With r²SCAN, we obtain for a Ga atom (neighbours O at 1.81, 1.85 and 1.88 Å; H at 1.60 Å; nearest metal Ga at 2.90 Å; 1.6 Å from the defect) at an O vacancy holding one H (charge +1; as H on metal; the missing O was bonded to 1 In, 2 Ga and 1 Zn; nearest metals Ga at 1.8 Å, Zn at 2.1 Å, In at 2.3 Å, Ga at 2.3 Å and Ga at 3.4 Å) in glassy InGaZnO₄ (remark: not checked against measurements; a learned potential made the glass; without the cell's charged background, about 0.2 eV higher per unit of positive charge; with the core hole its sign may differ) an initial-state Ga 1s binding-energy shift (relative to its element's mean in the defect-free film) of 0.00 eV and an initial-state Ga 1s binding-energy shift (relative to the same atom without the defect) of 0.18 eV.